rhombohedral Zn3AuCa2 in R-3m by HSE06 → calculated band gap 0.00 eV
orthorhombic WIrO5 in Amm2 by HSE06 → calculated band gap 0.00 eV
orthorhombic NbTaHf2Ge2 in Immm by PET-OMAD-S (machine-learned potential) → bulk modulus B_0 147 GPa
orthorhombic PtK2S2 in Cmc21 by N12 (remark: doubtful) → directionally averaged hole effective mass (harmonic mean) 2.085 mₑ
tetragonal Sn2SrBaN4 in I-4, -0.5% uniaxial strain along [110] by r2SCAN → lowest optical phonon frequency at Γ (imaginary shown as negative) 105.4 cm-1, mean high-frequency relative permittivity 6.053, direction-averaged n(0) 2.460
tetragonal Zr3Te2 in I4/mmm by optPBE-vdW → formation energy -0.72 eV per atom
Mg2AlBiO6 in R3 by PBEsol → mean atomic volume 10.8 Å^3/atom
trigonal Hf2NaN3 in P-3m1 by HSE06 → calculated E_g^dir 3.728 eV
BaAsO3 in R3m by PBEsol → mean atomic volume 17.3 Å^3/atom
orthorhombic HfSn2SiO8 in Imm2 by mBEEF (remark: doubtful: it includes the strain energy of another functional's geometry) → formation energy -2.50 eV per atom
Rh2ZnAl in Fm-3m, +1% uniaxial strain along [001] by PBEsol → lowest optical phonon frequency at Γ (imaginary shown as negative) 192.9 cm-1
Fr2AgYBr2Cl4 in I4/mmm by PBEsol → conduction-band effective mass 0.32 mₑ
tetragonal AlLa3O in P4/mmm by PBEsol → ρλ perpendicular to the c-axis 11.21 10⁻¹⁶ Ω m², ρ × λ parallel to the c axis 17.11 10⁻¹⁶ Ω m², ν (Hill average) 0.346, polycrystalline longitudinal elastic wave velocity v_l 3.821 km/s, transverse sound velocity v_t of the polycrystalline aggregate 1.854 km/s, elastic Debye temperature θ_D 215.6 K
trigonal Al2Ga2PN3 in P3m1 by r2SCAN → mass per unit volume 4.241 g/cm^3, mean nearest-neighbor separation 1.978 Å, lattice parameter a 3.308 Å, lattice parameter c 11.01 Å, average of the 4 shortest interatomic distances from the N site 1.979 Å
Ca2Sn3PbTe6 in C2 by HSE06 → calculated band gap 1.09 eV
thortveitite-type YDS by HISS → calculated band gap 7.49 eV
HfAlC2 in P4/mmm, -1.2% uniaxial strain along [001] by r2SCAN → mean density of states in a window of roughly ±0.2 eV centred on E_F 0.580 states/eV per atom, average electron speed at the Fermi level 4.603 10⁵ m/s, total energy per atom referenced to zero strain 1.528 meV/atom, σ_uniaxial (tensile > 0) -3.657 GPa
rhombohedral Ga3In2P3Sb2 in R3m by MACE-MPA-0 (machine-learned potential) → lowest optical phonon frequency at Γ (imaginary shown as negative) 28.04 cm-1
hexagonal NbTa5N6 in P-6 by PBEsol → bulk modulus B_0 324 GPa
orthorhombic CuNb5 in Cmmm, on the lattice of V5Cu by r2SCAN → lowest optical phonon frequency at Γ (imaginary shown as negative) 135.9 cm-1
trigonal VPbAsO6 in P312 by r2SCAN → directionally averaged hole effective mass (harmonic mean) 0.604 mₑ
trigonal Ti4Ta2C3N3 in P3m1 by r2SCAN+SOC → formation energy -1.22 eV per atom
Mn3Mg2STe4 in R3m by SevenNet-l3i5 (machine-learned potential) (remark: not the ground state) → mean atomic volume 30.7 Å^3/atom
MgCuAl4 in C2/m by r2SCAN → mean density of states in a window of roughly ±0.2 eV centred on E_F 0.345 states/eV per atom